{"compound": "ScWCo", "space_group": "Imma", "method": "PBEsol+DMFT", "maximum PM-phase persistent d-shell moment [μ_B]": 0.135, "maximum instantaneous local moment of a d shell [μ_B]": 1.461, "ratio of the quasiparticle effective mass to the band mass": 1.143}
{"compound": "B1 Ir4 Si1", "space_group": "C2/m", "method": "r²SCAN", "volume per atom [Å³ per atom]": 13.7}
{"compound": "Cu6 Ir1", "space_group": "R-3m", "system": "-1% axial strain in the [0001] direction", "method": "r²SCAN", "calculated E_gap [eV]": 0.00}
{"compound": "VMo3", "space_group": "Fm-3m", "method": "GGA-PBEsol", "bulk modulus B0 [GPa]": 261}
{"compound": "TaMo7", "space_group": "P4/mmm", "system": "-2.4% uniaxial strain along [110], other dimensions held", "method": "r²SCAN", "remark": "doubtful", "D(E) averaged from about 0.2 eV below to about 0.2 eV above EF [states/eV per atom]": 0.467}
{"compound": "NbPt2SSe5", "space_group": "P3m1", "method": "rev-vdW-DF2", "volume per atom [Å³ per atom]": 21.2}
{"compound": "Ga3 In5 Se8", "space_group": "P3m1", "system": "ε = +2% along [11-20], all other strain components zero", "method": "HSE06@PBE", "calculated E_gap [eV]": 0.93}
{"compound": "C1 S14", "space_group": "R-3m", "system": "external pressure of 1 GPa", "method": "HSE06+D3", "calculated E_gap [eV]": 3.53}
{"compound": "Au2 Na2 P1 Rb2 Sb1", "space_group": "Pm", "method": "r²SCAN", "E_f [eV atom⁻¹]": -0.55}
{"compound": "Br1 I5 Rb2 V1", "space_group": "I4mm", "method": "DFT-LDA", "largest on-site spin moment [μ_B]": 1.279}
{"compound": "AgCuAl3", "space_group": "Imm2", "system": "on the lattice of NiCuAl3", "method": "r²SCAN", "average nearest-neighbour interatomic distance [Å]": 2.544, "⟨dNN⟩ (Ag site, 14-fold coordination) [Å]": 2.786}
{"compound": "Hf1 Hg1 N2", "space_group": "P3m1", "method": "r²SCAN", "hole eff. mass (directional harmonic avg.) [m0]": 0.276}
{"compound": "Cu3 Pt1 Zn1", "space_group": "C2/c", "method": "GGA-PBEsol", "E_f [eV atom⁻¹]": -0.18}
{"compound": "SbAs7O12", "space_group": "P1", "method": "HSE06+D3(BJ)", "calculated E_gap [eV]": 3.77}
{"compound": "As2 Bi1 Sb1", "space_group": "R3m", "method": "RPA@r²SCAN", "remark": "doubtful: it includes the strain energy of another functional's geometry", "E_f [eV atom⁻¹]": 0.03}
{"compound": "Au4 S4 Zr1", "space_group": "I-42m", "method": "PBE0-1/3", "strong optical absorption onset E_onset at 10 μm⁻¹ [eV]": 1.952, "power reflection coefficient at 589 nm [%]": 35.82, "index of refraction at 589 nm": 3.296, "k at 589 nm": 1.444, "index of refraction at 193 nm": 1.898, "k at 193 nm": 1.756}
{"compound": "Li10 O9 Zn4", "space_group": "P42/nmc", "method": "HSE", "calculated E_gap [eV]": 4.15}
{"compound": "Co1 Hf3 Ni2 Si3", "space_group": "P3m1", "method": "MACE-MPA-0 (machine-learned potential)", "E_f [eV atom⁻¹]": -0.44}
{"compound": "Ni2Cu3", "space_group": "Immm", "method": "HSE", "remark": "doubtful", "volume per atom [Å³ per atom]": 11.8}
{"compound": "MgZn3S4", "space_group": "P-43m", "method": "GGA-PBEsol", "C44 [GPa]": 40.07, "Poisson's ratio (Voigt–Reuss–Hill average)": 0.326, "polycrystalline longitudinal elastic wave velocity vl [km s⁻¹]": 5.538, "transverse elastic wave velocity in the polycrystal [km s⁻¹]": 2.815, "Debye temperature from elastic constants [K]": 345.9}
{"compound": "Mg1 S2 Se2 Zn3", "space_group": "Cmm2", "method": "MACE-MPA-0 (machine-learned potential)", "isotropic shear modulus μ (Hill approximation) [GPa]": 25.59, "modulus of elasticity (Hill average) [GPa]": 67.07, "Poisson's ratio (Voigt–Reuss–Hill average)": 0.311, "polycrystalline longitudinal elastic wave velocity vl [km s⁻¹]": 4.800, "transverse elastic wave velocity in the polycrystal [km s⁻¹]": 2.516, "Debye temperature from elastic constants [K]": 295.8}
{"compound": "Mg3TaO4", "space_group": "Cmmm", "system": "on the lattice of Mg3VO4", "method": "r²SCAN", "average nearest-neighbour interatomic distance [Å]": 2.066, "⟨dNN⟩ (Ta site, 6-fold coordination) [Å]": 2.210}
{"compound": "C16H20S2", "space_group": "P-1", "method": "DSH", "calculated Eg^dir [eV]": 4.686}
{"compound": "Br2 Cl2 K2 Mg1", "space_group": "I4/mmm", "method": "HSE", "E_f [eV atom⁻¹]": -1.96}